Calculated properties

With DFT (r2SCAN), we obtain for Au1 Li2 Zr1 (Pmm2) an electronic DOS in a window of about ±0.2 eV centered on the Fermi energy of 0.581 states/eV per atom, a Fermi velocity averaged over the Fermi surface of 4.015 10⁵ m/s, a Drude plasma energy ħω_p averaged over directions of 4.001 eV and a directionally averaged resistivity–mean free path product of 14.55 10⁻¹⁶ Ω m².
Calculations on D0a TiCu3 (-0.5% strain applied along the [100] axis) with DFT (r2SCAN) yield an electronic DOS in a window of about ±0.2 eV centered on the Fermi energy of 0.615 states/eV per atom, an energy relative to the unstrained structure of 0.231 meV per atom and a uniaxial stress (tension positive) of -1.250 GPa.